DFT results

When MgGa2SnN4 [Pmn21] is calculated with hybrid DFT (HSE06), the calculated least direct gap is 2.57 eV.
When NdTl [Pm-3m] (no spin) is calculated with DFT (r2SCAN), the density is 9.86 g/cm³ and the states at Fermi level is 0.613 per eV per atom.
We ran DFT (r2SCAN) on AlIr2O6 [P42/mnm] and found that its shear modulus is 125 GPa and its Young's modulus is 325 GPa.
We ran r2SCANh on In8Al23BP32 [P-42m] and found that its calculated band gap is 2.4 eV.
When the (101) surface plane of KCu4Se3 [P4/mmm, No. 123] is calculated with DFT (r2SCAN), the work function is 4.0 eV.
When SmTaN2 [Pnma, No. 62] is calculated with DFT (r2SCAN), the formation energy is -1.6 eV/atom.
Experimentally, ThGeSe (P4/nmm) has a density of 8.91 g/cm³ (from X-ray cell). We ran DFT (r2SCAN) on ThGeSe [I4/mmm] and found that its density is 8.75 g/cm³, its energy above competing phases is -97 meV/atom, its cohesive energy is 5.56 eV/atom and its states at Fermi level is 0.16 per eV per atom.
When melilite-type strontium zinc silicate is calculated with r2SCAN+rVV10, the magnetic moment is 0.0 μB/atom.
When the (10-12) surface plane of GaTi4N3 [P63/mmc, No. 194] is calculated with DFT-PBEsol, the work function is 3.4 eV.
When VMnP2 [P-3m1, No. 164] is calculated with DFT (r2SCAN), the magnetic moment is 0.0 μB/atom.
When CsLuCdTe3 [Cmcm, No. 63] is calculated with a fit to the RPA's screening (on r2SCAN's bands), the inverse range of the screening is 1.17 Å⁻¹.
When Cd2GeS4 [I-42m] is calculated with hybrid DFT (HSE06), the formation energy is -0.6 eV/atom.
We ran DFT (r2SCAN) on Fe8Ga [I4/mmm, No. 139] and found that its magnetic moment is 2.3 μB/atom.
Measurements on UGe3 (Pm-3m) find a formation enthalpy of -25.5 kcal/mol (298 K). When UGe3 [C2/m] is calculated with DFT (r2SCAN), the formation energy is -0.2 eV/atom.
When a Sn substitutional on As (SnAs) in alpha-arsenic triselenide is calculated with the study of a defect (r2SCAN+rVV10, along one configuration coordinate), the width of the defect's emission band at half its height, at 300 K is 0.34 eV and the defect's Huang-Rhys factor is 23.4.
When YWB4 [Pbam, No. 55] is calculated with r2SCAN+rVV10, the elongation of the equilibrium shape is 1.053, the flatness of the equilibrium shape is 1.04, the share of the equilibrium shape on its main form of face is 36 %, the mean surface energy of the equilibrium shape is 2.86 J/m², the formation energy of a 5 nm particle is -0.408 eV per atom and the sphericity of the equilibrium shape is 0.94.